DFT results

r²SCAN gives SnSiO4 in Cmmm a calculated energy gap of 2.53 eV.

GGA-PBEsol predicts that the Fe-Pt-Ni compound FePtNi6 in P4/mmm has a net magnetic moment μ of 0.86 μB/atom.

GGA-PBEsol gives ordered Hf0.25Ti0.75O2 in C222 (at 8 GPa) (remark: doubtful) a hole conductivity effective mass (directional harmonic mean) of 2.027 m_e.

GGA-PBEsol gives the tantalum niobium molybdenum carbide Ta2NbMoC4 in C2/m (+0.75% (100) biaxial strain) a cell volume per atom of 10.9 A^3/atom.